bare molybdenum(110), hexamethyldisilazane adsorbed, 1.12 nm² surface unit cell by r2SCAN+rVV10 => nearest-neighbour distance from the molecule's C to surface Mo 2.64 Å, nearest-neighbour distance from the molecule's N to surface Mo 2.62 Å, maximum Si-N bond elongation upon adsorption 3 %, Bader net charge of the adsorbate -0.17 e